Al$_2$Te$_2$Se [#44]
functional: r²SCAN+rVV10
bulk modulus: 30 GPa

Y$_4$NiMn$_3$O$_{12}$ [#2]
functional: r2SCAN meta-GGA
bulk modulus: 187 GPa

dititanium carbide (Ti$_2$C) [#227]
functional: r2SCAN meta-GGA
bulk modulus: 148 GPa

CaTh$_3$N$_4$ [#65]
functional: r²SCAN+rVV10
bulk modulus: 162 GPa